When an isolated Ru adatom on 2 ML of pseudomorphic Ni on Cu(100) is calculated with transition-state theory on PBEsol (remark: not checked against measurements; the added element's arrangement is assumed), the rate constant k_hop(25 °C) per path, easiest direction is 0.00027 s⁻¹, the rate constant k_hop(100 °C) per path, easiest direction is 0.45 s⁻¹, the rate constant k_hop(250 °C) per path, easiest direction is 2100 s⁻¹ and the rate constant k_hop(400 °C) per path, easiest direction is 230000 s⁻¹.

We ran transition-state theory on r²SCAN+rVV10 on a single Cu adatom on 3% biaxially tensile-strained W(110) (remark: not checked against measurements) and found that its rate constant k_hop(25 °C) per path, easiest direction is 780000 s⁻¹, its rate constant k_hop(100 °C) per path, easiest direction is 1.3e+07 s⁻¹, its rate constant k_hop(250 °C) per path, easiest direction is 3e+08 s⁻¹ and its rate constant k_hop(400 °C) per path, easiest direction is 1.7e+09 s⁻¹.

When a single Zn adatom on bare TiN(111), ending in Ti is calculated with transition-state theory on RPBE with rev-vdW-DF2's prefactor (remark: the same calculation in r2SCAN+rVV10 missed its lab check on barriers; the slab's magnetism may be an artefact), the rate constant k_hop(25 °C) per path, easiest direction is 2.8e+10 s⁻¹ and the rate constant k_hop(100 °C) per path, easiest direction is 6.7e+10 s⁻¹.

When an antimony adatom on silver (111) is calculated with transition-state theory on r²SCAN+rVV10 (remark: this method missed its lab check on barriers; only a scale, as the barrier is under 3 kT), the rate constant k_hop(25 °C) per path, easiest direction is 1.3e+11 s⁻¹, the rate constant k_hop(100 °C) per path, easiest direction is 2.1e+11 s⁻¹, the rate constant k_hop(250 °C) per path, easiest direction is 3.8e+11 s⁻¹ and the rate constant k_hop(400 °C) per path, easiest direction is 5.3e+11 s⁻¹.

When a single Cu adatom on monolayer MoS2 under 3% of biaxial tension is calculated with transition-state theory on HSE06//r²SCAN+rVV10 with r²SCAN+rVV10's prefactor (remark: the same calculation in r2SCAN+rVV10 missed its lab check on barriers; the program warned about an electronic state; may depend on the cell and k-mesh), the rate constant k_hop(25 °C) per path, easiest direction is 2.3e+06 s⁻¹, the rate constant k_hop(100 °C) per path, easiest direction is 4e+07 s⁻¹, the rate constant k_hop(250 °C) per path, easiest direction is 1.1e+09 s⁻¹ and the rate constant k_hop(400 °C) per path, easiest direction is 6.6e+09 s⁻¹.

We ran transition-state theory on rev-vdW-DF2 on a single Pt adatom on bare tetragonal W2N(001), of the β-Mo2N type (remark: the same calculation in r2SCAN+rVV10 missed its lab check on barriers; the surface is metastable, as it has a lower form) and found that its rate constant k_hop(25 °C) per path, easiest direction is 9.2e-16 s⁻¹, its rate constant k_hop(100 °C) per path, easiest direction is 3e-10 s⁻¹, its rate constant k_hop(250 °C) per path, easiest direction is 0.00057 s⁻¹ and its rate constant k_hop(400 °C) per path, easiest direction is 1.7 s⁻¹.

When a single Pt adatom on Pt(110) is calculated with transition-state theory on PBEsol (remark: the same calculation in r2SCAN+rVV10 missed its lab check on barriers), the rate constant k_hop(25 °C) per path, easiest direction is 7.5e-07 s⁻¹, the rate constant k_hop(100 °C) per path, easiest direction is 0.0039 s⁻¹, the rate constant k_hop(250 °C) per path, easiest direction is 65 s⁻¹ and the rate constant k_hop(400 °C) per path, easiest direction is 14000 s⁻¹.

We ran transition-state theory on rev-vdW-DF2 with r²SCAN+rVV10's prefactor on an isolated platinum atom adsorbed on the graphene basal plane (remark: the same calculation in r2SCAN+rVV10 missed its lab check on barriers; only a scale, as the barrier is under 3 kT) and found that its rate constant k_hop(400 °C) per path, easiest direction is 1.4e+11 s⁻¹.